compound & space group & system & method & remark & energy of formation [eV] \\
\hline
HgTl$_2$Se$_2$ & P2$_1$/c & neutral vacant Se site, 30-atom cell, μ$_i$ = μ$_i$(pure element) & HSE & doubtful: it includes the strain energy of another functional's geometry & 0.95 \\